Simulation summary

K3LiGeO4 (Pbca) | hybrid DFT (HSE06) | theoretical minimum direct band gap 4.85 eV
rhombohedral S2W | r2SCAN+rVV10 | compression modulus 60 GPa; vs observed: S2W (P63/mmc): bulk modulus 61 GPa